Formula  Case  Theory  Remark  Static permittivity along a
RbTaO3 (perovskite)  stress-free, space group Pm-3m, pseudocubic axes a ≤ b ≤ c, single domain at 0 K and fixed strain  LDA  the same calculation in r2SCAN+rVV10 missed its lab check; a very soft mode makes the permittivity uncertain along one axis; functionals disagree over twofold along one direction; functionals disagree on whether it's polar; the soft mode is very sensitive to the pseudopotentials  1060